Relaxed structures from a DFT study of interstitial Si near the interface of SiO2 on Si(001) (model 3)

They can include metastable forms and reference structures, such as a clean host or a free molecule. Learned potentials proposed many of the starting structures, and made any amorphous part.

A periodic cell (H6O69Si134, charge +2), relaxed in r2SCAN:
209
Lattice="10.8886 0 0 0 10.8886 0 0.5359 0.1607 30.0152" pbc="T T T"
O 2.805 8.198 0.136
O 8.33 2.697 0.225
Si 4.395 4.104 0.596
Si 1.653 7.102 0.566
Si 3.93 9.316 0.587
Si 1.279 1.281 0.688
Si 7.252 1.56 0.735
Si 7.449 7.374 0.734
Si 9.137 9.096 0.713
Si 9.438 3.772 0.8
Si 2.817 5.416 1.812
Si 2.834 0.039 1.939
Si 8.317 5.512 1.932
Si 0.086 8.204 1.94
Si 5.57 8.203 1.904
Si 5.684 2.775 2.019
Si 8.297 10.839 2.071
Si 0.048 2.619 2.156
Si 4.221 6.757 3.231
Si 4.247 1.38 3.287
Si 1.48 4.108 3.285
Si 9.719 6.772 3.338
Si 1.476 9.55 3.308
Si 6.98 4.166 3.372
Si 6.819 9.57 3.369
Si 9.61 1.282 3.491
Si 2.912 2.795 4.613
Si 2.86 8.143 4.613
Si 8.223 8.112 4.611
Si 5.528 0.041 4.75
Si 8.281 2.747 4.743
Si 0.161 5.434 4.725
Si 5.556 5.47 4.699
Si 0.146 10.846 4.75
Si 1.556 1.433 6.023
Si 1.535 6.806 6.048
Si 9.572 9.444 6.044
Si 4.183 9.5 6.042
Si 6.897 1.411 6.092
Si 4.22 4.11 6.08
Si 9.663 4.088 6.082
Si 6.915 6.811 6.084
Si 8.293 5.444 7.432
Si 0.133 8.108 7.438
Si 5.556 8.184 7.439
Si 2.876 10.879 7.442
Si 0.135 2.759 7.469
Si 5.558 2.752 7.46
Si 2.862 5.459 7.451
Si 8.236 10.904 7.454
Si 11.013 10.882 7.458
Si 4.201 1.387 8.811
Si 1.518 4.089 8.835
Si 6.929 4.108 8.823
Si 4.236 6.802 8.834
Si 9.651 6.78 8.82
Si 6.898 9.535 8.835
Si 9.598 1.41 8.894
Si 1.529 9.463 8.874
Si 8.277 8.147 10.146
Si 2.873 2.733 10.2
Si 11.02 5.423 10.177
Si 5.595 5.453 10.204
Si 5.539 10.93 10.175
Si 11.016 10.874 10.249
Si 8.227 2.79 10.269
Si 2.905 8.118 10.258
Si 9.602 9.478 11.534
Si 1.528 1.37 11.563
Si 6.852 1.393 11.587
Si 4.246 4.091 11.571
Si 9.678 4.103 11.592
Si 1.489 6.752 11.562
Si 6.957 6.81 11.567
Si 4.204 9.593 11.57
Si 8.202 10.845 12.842
Si 11.05 2.71 12.903
Si 2.906 5.442 12.934
Si 10.956 8.081 12.867
Si 5.585 8.217 12.859
Si 5.554 2.778 13.028
Si 8.316 5.46 12.965
Si 2.849 10.921 12.989
Si 9.585 1.311 14.101
Si 4.278 6.887 14.242
Si 1.427 9.429 14.16
Si 1.561 4.051 14.272
Si 6.89 9.521 14.298
Si 4.201 1.41 14.421
Si 6.966 4.159 14.386
Si 9.661 6.792 14.376
Si 10.881 10.752 15.416
Si 8.378 2.676 15.572
Si 11.099 5.386 15.633
Si 2.812 8.173 15.552
Si 5.765 5.763 15.689
Si 8.268 8.199 15.685
Si 5.58 10.9 15.711
Si 3.048 2.97 15.802
O 1.066 0.911 16.078
Si 10.113 3.64 16.829
Si 4.218 4.63 16.91
Si 1.787 6.565 16.932
Si 3.994 9.634 16.919
Si 7.262 1.15 16.967
Si 9.411 9.763 16.955
Si 0.824 1.992 17.268
O 2.339 2.594 17.283
Si 6.913 7.134 17.288
O 3.011 5.609 17.452
O 8.347 10.91 17.463
H 3.074 10.575 17.616
O 5.014 4.008 18.177
H 9.705 4.021 18.191
O 1.073 7.22 18.231
O 6.741 1.996 18.252
O 9.995 8.998 18.274
Si 5.371 8.541 18.414
O 11.188 1.155 18.544
Si 6.31 3.405 18.926
O 7.556 4.453 18.916
O 9.559 6.434 18.957
Si 10.616 7.674 18.997
Si 7.987 6.015 19.159
O 5.982 9.826 19.25
O 4.762 7.508 19.536
Si 10.922 1.203 20.143
O 5.85 3.122 20.426
O 9.332 1.147 20.499
O 11.037 8.105 20.491
O 0.678 2.585 20.639
O 7.715 6.318 20.737
Si 5.653 10.394 20.746
O 4.671 0.784 20.779
O 0.71 10.75 20.765
O 3.258 2.951 21.025
Si 4.551 7.654 21.148
Si 4.716 2.331 21.264
O 1.582 4.95 21.392
Si 10.944 9.423 21.434
O 7.046 10.867 21.383
O 3.024 7.251 21.482
O 4.918 9.185 21.547
Si 8.601 0.239 21.642
Si 1.774 3.33 21.558
O 9.366 9.702 21.688
O 5.504 6.657 21.978
Si 7 6.095 22.185
Si 2.323 6.053 22.315
O 6.987 4.536 22.644
O 5.209 2.504 22.799
O 0.808 9.151 22.827
O 8.748 0.984 23.059
O 1.49 2.805 23.056
O 3.474 5.225 23.101
O 1.349 6.665 23.442
O 7.692 6.956 23.368
Si 6.207 3.489 23.617
H 1.954 3.202 23.8
Si 0.666 8.026 23.976
O 10.016 7.704 24.248
Si 8.089 1.202 24.508
O 7.21 2.561 24.479
Si 3.918 5.111 24.639
O 5.343 4.365 24.674
Si 8.576 7.197 24.699
O 7.186 10.789 24.907
O 2.749 4.191 25.303
O 4.028 6.566 25.323
O 1.332 8.555 25.335
O 8.704 5.79 25.515
O 9.311 1.406 25.55
O 7.962 8.347 25.672
O 5.44 8.816 25.701
H 2.802 10.571 25.812
Si 6.887 9.537 25.898
O 0.752 2.68 26.15
Si 4.542 7.654 26.404
Si 2.144 9.416 26.43
Si 10.155 2.224 26.643
Si 2.033 3.554 26.594
O 9.357 3.595 27.003
Si 8.959 5.171 26.984
O 3.264 8.404 27.066
O 3.109 2.599 27.335
O 5.281 4.145 27.416
O 6.931 10.159 27.409
O 5.403 6.83 27.521
O 1.635 4.77 27.579
O 1.124 9.96 27.576
O 5.385 1.441 27.722
O 10.17 6.017 27.694
O 7.602 5.344 27.846
O 10.368 1.197 27.895
Si 4.564 2.805 27.991
Si 6.016 5.44 28.079
Si 6.156 0.218 28.456
Si 0.577 5.521 28.527
Si 11.03 10.763 28.564
O 9.912 9.735 29.165
O 1.366 6.73 29.268
H 7.699 7.294 29.319
O 5.093 10.195 29.283
O 7.215 0.9 29.473
O 4.414 3.086 29.591
O 10.936 4.452 29.619
H 2.331 2.38 29.705
O 5.749 5.359 29.695
O 0.931 0.315 29.914

A periodic cell (H6O69Si134, charge +2), relaxed in r2SCAN:
209
Lattice="10.8886 0 0 0 10.8886 0 0.5359 0.1607 30.0152" pbc="T T T"
O 2.812 8.201 0.138
O 8.32 2.717 0.227
Si 4.394 4.111 0.597
Si 1.654 7.109 0.567
Si 3.933 9.324 0.593
Si 1.281 1.289 0.684
Si 7.249 1.571 0.735
Si 7.449 7.381 0.735
Si 9.138 9.101 0.709
Si 9.438 3.784 0.803
Si 2.812 5.417 1.81
Si 2.832 0.044 1.939
Si 8.322 5.526 1.938
Si 0.089 8.215 1.939
Si 5.577 8.215 1.91
Si 5.675 2.779 2.023
Si 8.302 10.851 2.059
Si 0.046 2.625 2.152
Si 4.214 6.766 3.221
Si 4.228 1.395 3.295
Si 1.488 4.101 3.288
Si 9.714 6.798 3.345
Si 1.456 9.577 3.313
Si 6.982 4.171 3.366
Si 6.844 9.574 3.372
Si 9.629 1.267 3.485
Si 2.855 8.164 4.598
Si 5.54 0.054 4.727
Si 8.288 2.737 4.721
Si 2.859 2.756 4.654
Si 0.158 5.441 4.707
Si 5.546 5.472 4.682
Si 8.277 8.172 4.657
Si 0.149 10.854 4.787
Si 1.494 1.405 6.049
Si 4.211 4.1 6.048
Si 1.538 6.809 6.031
Si 6.906 6.839 6.036
Si 4.193 9.517 6.018
Si 6.912 1.403 6.083
Si 9.687 4.064 6.058
Si 9.612 9.52 6.078
Si 8.232 5.391 7.34
Si 2.895 0.06 7.355
Si 5.56 2.755 7.432
Si 2.869 5.46 7.426
Si 5.559 8.194 7.42
Si 11.019 8.153 7.373
Si 8.278 10.915 7.432
Si 0.139 2.726 7.453
Si 9.6 6.729 8.716
Si 1.532 9.594 8.733
Si 4.209 1.393 8.785
Si 9.634 1.38 8.81
Si 1.522 4.083 8.788
Si 6.929 4.089 8.812
Si 4.233 6.81 8.801
Si 6.898 9.575 8.788
Si 11.019 8.137 10.143
Si 8.239 8.157 10.119
Si 2.872 2.735 10.171
Si 8.284 2.74 10.191
Si 11.02 5.39 10.159
Si 5.595 5.459 10.176
Si 2.888 8.19 10.177
Si 5.541 10.941 10.155
Si 11.012 10.927 10.182
Si 1.529 1.371 11.543
Si 4.26 4.079 11.545
Si 6.854 1.423 11.551
Si 9.657 4.086 11.575
Si 1.549 6.726 11.584
Si 6.952 6.806 11.561
Si 9.567 9.547 11.551
Si 4.199 9.608 11.551
Si 5.576 8.224 12.838
Si 11.053 2.712 12.883
Si 10.949 8.088 12.893
Si 8.14 10.903 12.872
Si 5.561 2.781 13.016
Si 2.969 5.396 12.966
Si 8.312 5.452 12.952
Si 2.854 10.937 12.973
Si 9.592 1.325 14.099
Si 4.298 6.895 14.246
Si 1.443 9.447 14.156
Si 1.555 4.043 14.269
Si 6.867 9.522 14.298
Si 4.204 1.418 14.41
Si 6.964 4.16 14.382
Si 9.643 6.778 14.379
Si 10.878 10.755 15.411
Si 2.816 8.172 15.546
Si 8.379 2.683 15.572
Si 11.101 5.386 15.629
Si 5.774 5.764 15.694
Si 8.257 8.204 15.677
Si 5.569 10.908 15.713
Si 3.05 2.971 15.798
O 1.064 0.911 16.073
Si 10.116 3.641 16.829
Si 4.219 4.633 16.907
Si 1.787 6.569 16.927
Si 3.987 9.637 16.919
Si 9.408 9.765 16.947
Si 7.26 1.155 16.962
Si 0.826 1.991 17.267
O 2.343 2.59 17.278
Si 6.915 7.139 17.292
O 3.01 5.613 17.445
O 8.345 10.912 17.453
H 3.057 10.568 17.615
O 6.743 2.002 18.247
O 5.015 4.011 18.172
H 9.713 4.032 18.189
O 1.071 7.226 18.221
O 9.99 8.995 18.261
Si 5.369 8.546 18.414
O 11.188 1.156 18.541
Si 6.311 3.41 18.925
O 7.557 4.458 18.907
O 9.562 6.435 18.954
Si 10.616 7.678 18.994
Si 7.991 6.017 19.163
O 5.977 9.835 19.241
O 4.762 7.512 19.532
Si 10.926 1.21 20.144
O 5.851 3.127 20.422
O 9.336 1.156 20.498
O 11.039 8.115 20.483
O 0.686 2.592 20.628
O 7.718 6.318 20.738
Si 5.653 10.401 20.742
O 4.673 0.791 20.772
O 0.714 10.756 20.761
O 3.262 2.959 21.023
Si 4.552 7.659 21.148
Si 4.718 2.337 21.265
O 1.585 4.957 21.386
Si 10.947 9.43 21.433
O 7.05 10.873 21.37
O 3.025 7.257 21.478
O 4.921 9.191 21.54
Si 8.603 0.247 21.641
Si 1.778 3.339 21.556
O 9.368 9.709 21.681
O 5.507 6.663 21.972
Si 7.002 6.099 22.19
Si 2.324 6.059 22.315
O 6.985 4.54 22.643
O 5.214 2.506 22.796
O 0.811 9.156 22.823
O 1.488 2.81 23.049
O 8.745 0.99 23.057
O 3.476 5.234 23.099
O 1.345 6.672 23.435
O 7.695 6.963 23.366
Si 6.207 3.494 23.621
H 1.936 3.208 23.802
Si 0.667 8.033 23.976
O 10.015 7.716 24.243
Si 8.089 1.206 24.511
O 7.21 2.565 24.479
Si 3.913 5.116 24.641
O 5.338 4.369 24.671
Si 8.578 7.205 24.701
O 7.186 10.792 24.902
O 2.742 4.196 25.295
O 4.025 6.572 25.322
O 1.337 8.562 25.33
O 9.313 1.411 25.547
O 8.707 5.796 25.51
O 7.962 8.355 25.671
O 5.441 8.818 25.697
H 2.805 10.577 25.806
Si 6.885 9.544 25.9
O 0.751 2.686 26.147
Si 4.541 7.659 26.406
Si 2.146 9.426 26.429
Si 10.155 2.23 26.644
Si 2.03 3.561 26.595
O 9.354 3.602 26.996
Si 8.961 5.178 26.983
O 3.264 8.412 27.064
O 3.109 2.608 27.329
O 5.283 4.15 27.412
O 6.929 10.17 27.406
O 5.402 6.833 27.518
O 1.633 4.78 27.575
O 1.123 9.972 27.567
O 5.378 1.445 27.716
O 10.173 6.027 27.685
O 7.602 5.353 27.838
O 10.365 1.203 27.893
Si 4.564 2.812 27.99
Si 6.016 5.444 28.079
Si 6.154 0.227 28.457
Si 0.577 5.532 28.527
Si 11.029 10.769 28.563
O 9.915 9.736 29.158
O 1.369 6.739 29.265
H 7.696 7.297 29.321
O 5.097 10.198 29.283
O 7.213 0.92 29.464
O 4.412 3.095 29.588
O 10.928 4.461 29.612
H 2.33 2.382 29.695
O 5.751 5.363 29.692
O 0.933 0.322 29.909

A periodic cell (H6O69Si134, charge +2), relaxed in r2SCAN:
209
Lattice="10.8886 0 0 0 10.8886 0 0.5359 0.1607 30.0152" pbc="T T T"
O 2.821 8.188 0.138
O 8.329 2.703 0.227
Si 4.4 4.104 0.595
Si 1.662 7.098 0.567
Si 3.939 9.313 0.593
Si 1.287 1.278 0.682
Si 7.258 1.558 0.736
Si 7.453 7.373 0.733
Si 9.141 9.094 0.709
Si 9.444 3.774 0.8
Si 2.822 5.408 1.815
Si 2.837 0.034 1.939
Si 8.327 5.518 1.935
Si 0.094 8.207 1.93
Si 5.583 8.206 1.912
Si 5.682 2.767 2.017
Si 0.054 2.618 2.147
Si 8.307 10.841 2.068
Si 4.224 6.759 3.226
Si 4.239 1.385 3.29
Si 1.495 4.087 3.29
Si 9.722 6.792 3.339
Si 1.457 9.566 3.308
Si 6.988 4.158 3.36
Si 6.845 9.563 3.377
Si 9.639 1.265 3.486
Si 2.849 8.148 4.594
Si 5.535 0.036 4.732
Si 2.872 2.741 4.653
Si 8.303 2.74 4.723
Si 0.172 5.441 4.7
Si 5.559 5.458 4.681
Si 8.283 8.164 4.656
Si 0.154 10.848 4.785
Si 1.533 1.367 6.049
Si 4.212 4.096 6.048
Si 1.529 6.812 6.038
Si 6.944 6.799 6.037
Si 4.16 9.521 6.019
Si 6.907 1.408 6.071
Si 9.681 4.094 6.057
Si 9.652 9.477 6.075
Si 5.507 8.121 7.35
Si 0.203 2.769 7.382
Si 5.564 2.755 7.431
Si 8.305 5.442 7.414
Si 2.868 5.456 7.425
Si 0.144 8.138 7.415
Si 2.847 10.882 7.427
Si 8.29 10.898 7.383
Si 6.855 9.485 8.725
Si 4.198 1.39 8.762
Si 9.716 1.415 8.756
Si 1.524 4.092 8.807
Si 6.932 4.106 8.791
Si 4.213 6.805 8.823
Si 9.69 6.776 8.776
Si 1.487 9.507 8.782
Si 8.288 8.112 10.12
Si 2.879 2.728 10.17
Si 8.296 2.777 10.191
Si 11.032 5.421 10.158
Si 5.598 5.455 10.177
Si 2.845 8.181 10.174
Si 5.509 10.927 10.153
Si 8.245 10.909 10.184
Si 11.061 10.877 10.18
Si 1.531 1.367 11.542
Si 4.238 4.099 11.547
Si 1.523 6.751 11.525
Si 4.187 9.57 11.549
Si 6.827 1.451 11.608
Si 9.695 4.097 11.576
Si 6.955 6.804 11.56
Si 9.679 9.441 11.552
Si 5.576 8.211 12.841
Si 11.071 2.714 12.888
Si 2.912 5.444 12.921
Si 8.323 5.45 12.948
Si 11.018 8.016 12.897
Si 8.211 10.836 12.876
Si 2.855 10.923 12.969
Si 5.509 2.837 13.066
Si 9.608 1.328 14.096
Si 4.28 6.883 14.236
Si 1.444 9.434 14.159
Si 1.569 4.055 14.265
Si 6.87 9.502 14.299
Si 4.191 1.403 14.422
Si 6.974 4.177 14.394
Si 9.66 6.772 14.378
Si 10.887 10.747 15.412
Si 8.379 2.676 15.566
Si 11.104 5.378 15.636
Si 2.821 8.17 15.551
Si 5.766 5.773 15.695
Si 8.273 8.193 15.676
Si 5.579 10.902 15.709
Si 3.049 2.972 15.8
O 1.068 0.91 16.071
Si 10.116 3.632 16.827
Si 4.223 4.629 16.91
Si 1.791 6.564 16.931
Si 3.997 9.633 16.92
Si 9.415 9.76 16.948
Si 7.265 1.149 16.961
Si 0.826 1.986 17.268
O 2.34 2.593 17.279
Si 6.919 7.139 17.29
O 3.013 5.607 17.45
O 8.349 10.907 17.451
H 3.074 10.577 17.609
O 6.748 1.998 18.243
O 5.018 4.004 18.174
H 9.699 4.011 18.187
O 1.077 7.222 18.227
O 9.995 8.991 18.263
Si 5.378 8.547 18.417
O 11.191 1.146 18.54
Si 6.316 3.405 18.924
O 7.56 4.455 18.902
O 9.566 6.431 18.952
Si 10.62 7.673 18.996
Si 7.995 6.013 19.161
O 5.987 9.835 19.245
O 4.773 7.511 19.534
Si 10.931 1.205 20.144
O 5.861 3.122 20.423
O 9.342 1.154 20.5
O 11.039 8.11 20.486
O 0.696 2.588 20.622
O 7.722 6.311 20.736
Si 5.66 10.4 20.745
O 4.677 0.789 20.773
O 0.719 10.751 20.762
O 3.271 2.958 21.018
Si 4.56 7.656 21.15
Si 4.725 2.334 21.265
O 1.592 4.955 21.383
Si 10.95 9.426 21.435
O 7.055 10.874 21.373
O 3.033 7.254 21.477
O 4.927 9.19 21.542
Si 8.609 0.246 21.644
Si 1.786 3.336 21.551
O 9.372 9.708 21.684
O 5.516 6.662 21.977
Si 7.009 6.095 22.191
Si 2.331 6.056 22.313
O 6.991 4.537 22.645
O 5.219 2.504 22.796
O 0.816 9.152 22.823
O 1.496 2.805 23.044
O 8.751 0.989 23.059
O 3.482 5.229 23.097
O 1.352 6.668 23.433
O 7.71 6.959 23.363
Si 6.212 3.49 23.623
H 1.941 3.207 23.798
Si 0.676 8.029 23.977
O 10.026 7.712 24.252
Si 8.094 1.201 24.513
O 7.214 2.56 24.482
Si 3.918 5.111 24.639
O 5.343 4.365 24.671
Si 8.586 7.199 24.702
O 7.19 10.786 24.902
O 2.745 4.191 25.291
O 4.028 6.566 25.321
O 1.354 8.559 25.326
O 9.318 1.403 25.549
O 8.712 5.789 25.51
O 7.968 8.349 25.669
O 5.446 8.811 25.696
H 2.815 10.574 25.821
Si 6.89 9.537 25.899
O 0.759 2.675 26.143
Si 4.548 7.651 26.406
Si 2.155 9.418 26.434
Si 10.163 2.222 26.644
Si 2.038 3.55 26.591
O 9.364 3.595 26.994
Si 8.97 5.171 26.981
O 3.273 8.403 27.068
O 3.122 2.598 27.319
O 5.295 4.14 27.411
O 6.935 10.16 27.406
O 5.412 6.823 27.514
O 1.643 4.765 27.576
O 1.124 9.956 27.569
O 5.389 1.437 27.721
O 10.185 6.019 27.678
O 7.613 5.346 27.84
O 10.376 1.196 27.893
Si 4.573 2.804 27.988
Si 6.027 5.436 28.078
Si 6.162 0.216 28.459
Si 0.586 5.521 28.524
Si 11.033 10.759 28.564
O 9.912 9.733 29.158
O 1.381 6.725 29.262
H 7.697 7.293 29.319
O 5.103 10.188 29.284
O 7.223 0.902 29.468
O 4.413 3.091 29.585
O 10.93 4.454 29.608
H 2.335 2.366 29.688
O 5.758 5.355 29.691
O 0.938 0.308 29.91

A periodic cell (H6O69Si134, charge +3, net moment 1 μB), relaxed in r2SCAN:
209
Lattice="10.8886 0 0 0 10.8886 0 0.5359 0.1607 30.0152" pbc="T T T"
O 2.816 8.199 0.139
O 8.336 2.708 0.227
Si 1.656 7.106 0.541
Si 4.394 4.108 0.571
Si 3.938 9.324 0.575
Si 1.274 1.284 0.654
Si 7.256 1.565 0.705
Si 7.442 7.376 0.706
Si 9.13 9.096 0.676
Si 9.448 3.785 0.783
Si 2.82 5.416 1.819
Si 2.827 0.046 1.928
Si 8.318 5.529 1.926
Si 0.084 8.215 1.928
Si 5.579 8.209 1.911
Si 5.677 2.771 2.012
Si 0.065 2.631 2.144
Si 8.306 10.843 2.057
Si 4.217 6.768 3.221
Si 4.23 1.391 3.278
Si 1.495 4.101 3.292
Si 6.98 4.169 3.343
Si 9.717 6.792 3.33
Si 1.46 9.569 3.289
Si 6.848 9.568 3.366
Si 9.633 1.276 3.461
Si 2.845 8.155 4.609
Si 5.523 0.039 4.72
Si 2.873 2.749 4.658
Si 8.302 2.756 4.711
Si 0.169 5.448 4.711
Si 5.555 5.469 4.689
Si 8.282 8.165 4.651
Si 0.151 10.852 4.771
Si 1.532 1.363 6.037
Si 6.854 1.462 6.038
Si 6.952 6.803 6.036
Si 4.172 9.522 6.024
Si 4.206 4.11 6.053
Si 9.681 4.088 6.06
Si 1.512 6.83 6.052
Si 9.65 9.484 6.055
Si 8.262 0.046 7.306
Si 0.207 2.752 7.391
Si 8.3 5.431 7.415
Si 2.861 5.471 7.433
Si 5.533 8.129 7.367
Si 11.011 8.161 7.447
Si 2.854 10.889 7.423
Si 5.544 2.778 7.462
Si 4.188 1.383 8.777
Si 9.668 1.499 8.802
Si 1.522 4.093 8.813
Si 6.942 4.112 8.811
Si 9.689 6.747 8.782
Si 4.217 6.816 8.831
Si 1.512 9.512 8.787
Si 6.784 9.545 8.786
Si 8.983 10.186 9.484
Si 5.505 0.067 10.186
Si 2.886 2.744 10.177
Si 8.273 2.775 10.226
Si 11.033 5.409 10.178
Si 5.588 5.453 10.185
Si 8.27 8.008 10.173
Si 2.855 8.183 10.195
Si 0.266 10.894 10.234
Si 1.533 6.742 11.524
Si 1.559 1.424 11.611
Si 6.884 1.393 11.553
Si 4.259 4.083 11.572
Si 9.681 4.101 11.585
Si 6.901 6.777 11.639
Si 4.179 9.586 11.556
Si 9.652 9.457 11.666
Si 11.044 2.731 12.931
Si 2.919 5.438 12.931
Si 11.026 8.002 12.911
Si 5.555 8.239 12.882
Si 8.189 10.855 12.872
Si 5.579 2.767 13.019
Si 8.327 5.439 12.985
Si 2.862 10.92 13.003
Si 9.589 1.316 14.12
Si 1.437 9.433 14.178
Si 1.567 4.066 14.286
Si 4.272 6.882 14.256
Si 6.881 9.522 14.319
Si 4.215 1.417 14.423
Si 6.964 4.151 14.403
Si 9.658 6.776 14.404
Si 10.88 10.748 15.431
Si 8.38 2.675 15.596
Si 2.814 8.17 15.572
Si 11.103 5.382 15.664
Si 5.768 5.766 15.7
Si 8.269 8.201 15.695
Si 5.577 10.906 15.73
Si 3.058 2.976 15.807
O 1.073 0.912 16.067
Si 10.122 3.628 16.851
Si 4.223 4.633 16.926
Si 3.993 9.637 16.933
Si 7.262 1.148 16.989
Si 1.789 6.569 16.959
Si 9.415 9.761 16.976
Si 0.838 1.979 17.276
O 2.353 2.584 17.282
Si 6.918 7.133 17.299
O 3.014 5.609 17.464
O 8.346 10.904 17.472
H 3.067 10.574 17.624
O 5.022 4.005 18.182
H 9.714 4.007 18.213
O 6.744 1.994 18.269
O 1.08 7.225 18.255
O 9.997 8.991 18.285
Si 5.376 8.544 18.425
O 11.201 1.129 18.538
Si 6.316 3.407 18.942
O 7.563 4.452 18.91
O 9.566 6.43 18.961
Si 10.619 7.672 19.021
Si 7.996 6.01 19.169
O 5.982 9.835 19.246
O 4.768 7.507 19.536
Si 10.932 1.197 20.144
O 5.855 3.132 20.439
O 9.341 1.144 20.49
O 11.031 8.108 20.512
O 0.689 2.588 20.61
O 7.713 6.318 20.738
Si 5.657 10.401 20.749
O 4.679 0.793 20.779
O 0.721 10.749 20.772
O 3.262 2.957 21.021
Si 4.551 7.657 21.152
Si 4.718 2.337 21.274
O 1.583 4.955 21.376
O 7.055 10.866 21.375
Si 1.775 3.336 21.545
O 3.022 7.257 21.474
O 4.92 9.19 21.542
Si 10.951 9.43 21.455
Si 8.607 0.249 21.643
O 9.376 9.716 21.711
O 5.504 6.662 21.979
Si 6.999 6.098 22.19
Si 2.323 6.055 22.305
O 6.989 4.54 22.647
O 5.208 2.51 22.807
O 0.821 9.156 22.842
O 8.741 1.016 23.049
O 1.477 2.807 23.038
O 3.478 5.228 23.086
O 1.353 6.663 23.437
O 7.695 6.966 23.362
Si 6.206 3.498 23.624
H 1.939 3.198 23.786
Si 0.673 8.021 23.982
O 10.023 7.7 24.247
Si 8.085 1.213 24.502
O 7.204 2.57 24.493
Si 3.914 5.119 24.626
O 5.343 4.381 24.674
Si 8.579 7.201 24.693
O 7.188 10.791 24.889
O 2.747 4.193 25.284
O 4.013 6.573 25.317
O 1.335 8.538 25.348
O 9.306 1.406 25.547
O 8.695 5.791 25.507
O 7.968 8.352 25.667
O 5.445 8.815 25.68
H 2.798 10.572 25.789
Si 6.89 9.54 25.877
O 0.751 2.68 26.132
Si 4.545 7.66 26.389
Si 2.152 9.419 26.422
Si 10.156 2.229 26.63
Si 2.03 3.556 26.572
O 9.364 3.602 27
Si 8.959 5.175 26.973
O 3.28 8.419 27.066
O 3.105 2.604 27.319
O 5.284 4.146 27.408
O 6.93 10.162 27.391
O 5.41 6.832 27.504
O 1.633 4.772 27.561
O 1.142 9.97 27.577
O 5.376 1.443 27.712
O 10.169 6.03 27.68
O 7.607 5.343 27.845
O 10.374 1.206 27.888
Si 4.559 2.809 27.973
Si 6.019 5.444 28.06
Si 6.16 0.223 28.432
Si 0.58 5.532 28.501
Si 11.03 10.768 28.546
O 9.906 9.732 29.134
O 1.379 6.736 29.244
H 7.676 7.294 29.296
O 5.109 10.198 29.278
O 7.223 0.914 29.443
H 2.317 2.36 29.648
O 4.4 3.092 29.578
O 10.938 4.473 29.607
O 5.747 5.365 29.681
O 0.904 0.31 29.921
